Calculated properties

Crystal & Space group & System & Theory & Remark & Mean phonon-defect scattering rate from the mass change alone (2 THz) [ns⁻¹] & Mean phonon-defect scattering rate from the mass change alone (3 THz) [ns⁻¹] & Mean phonon-defect scattering rate from the mass change alone (4 THz) [ns⁻¹] & Mean phonon-defect scattering rate from the mass change alone (6 THz) [ns⁻¹] & Mean phonon-defect scattering rate from the mass change alone (8 THz) [ns⁻¹] & Mean phonon-defect scattering rate from the mass change alone (12 THz) [ns⁻¹] \\
\hline
4H-SiC & P6$_{3}$mc, #186 & beryllium atom occupying a carbon lattice site (BeC), 4H polytype, quasi-cubic (k) C site, charge -2, no free-carrier scattering, 1e20 defects/cm³ & r²SCAN + T-matrix and Boltzmann transport & this method missed its lab check on dopants that give free carriers; the change in the bonds probably reaches beyond the atoms calculated & 0.00079 & 0.0040 & 0.013 & 0.070 & 0.27 & 0.49 \\